PtNi6 (space group R-3m), (11-20) surface, 6.4 Å film | DFT-PBEsol | net magnetic moment 0.67 μB per atom
FeGeOS (space group P212121), (010) surface, 7.2 Å film | rev-vdW-DF2+U | net magnetic moment 0.89 μB per atom
Y8RuCu2, (110) film, about 10 Å thick (on the ordered crystal's own axes), with La for the outermost Y | DFT-r2SCAN | net magnetic moment 0.13 μB per atom
TiMnRuAl (space group F-43m), (1 1 0) surface, thickness t = 8.4 Å | WC | net magnetic moment 0.58 μB per atom
BaCoF6 (space group R-3m), (11-20) surface, 3.6 Å film | DFT-HSE06 | net magnetic moment 0.62 μB per atom
LaRu₂Sb₂, (101) surface slab, thickness ≈ 8 Å, indices referred to the ordered cell, As substituted for the outermost Sb | MS0 | net magnetic moment 0.19 μB per atom
vanadium(IV) telluride (space group R3m), two-dimensional crystal, 1-layer | r²SCAN+D3(BJ) | net magnetic moment 0.33 μB per atom
RhCo (space group I4₁/amd), (0 0 1) surface, thickness t = 12.9 Å | BLYP | net magnetic moment 0.97 μB per atom
Fe₂ZrSi₂ (space group I4/mmm), (1 0 0) surface, thickness t = 7.6 Å | optB88-vdW | net magnetic moment 0.23 μB per atom
CaCoPdGe₂ (space group I-4m2) | DFT-r2SCAN | net magnetic moment 0.21 μB per atom
NbMoS₃Se (space group Cm), two-dimensional crystal, 2 layers thick | rVV10 | net magnetic moment 0.02 μB per atom
Ni3PtPd3Al (space group C2/c) | DFT-HSE06 (remark: doubtful) | net magnetic moment 0.40 μB per atom
CoCu₆Al (space group R-3m), (11-20) surface, thickness t = 4.0 Å | DFT-HSE06 | net magnetic moment 0.22 μB per atom
V4CuTe8 (space group F-43m), (001) surface, 10.7 Å film | DFT-r2SCAN | net magnetic moment 0.47 μB per atom
Mn₃PtNi₄ (space group Cmmm) | PBEsol+SOC | net magnetic moment 1.57 μB per atom
NdH₂O₂Cl (space group P2₁/m) | DFT-HSE06 | net magnetic moment 0.50 μB per atom